Q: What does r2SCAN with spin–orbit coupling give for C26H16F8P2 (#2)?
A: The spin-splitting energy ΔE (VB) is 0.00 meV, the valence-band spin-splitting coefficient α is 0.00 eV Å, the conduction-band spin splitting Δc is 0.00 meV and the linear spin-splitting coefficient of the conduction band is 0.00 eV Å.

Q: What does r2SCAN with spin–orbit coupling give for C14H13NOS (#4)?
A: The spin-splitting energy ΔE (VB) is 0.00 meV and the conduction-band spin splitting Δc is 1 meV.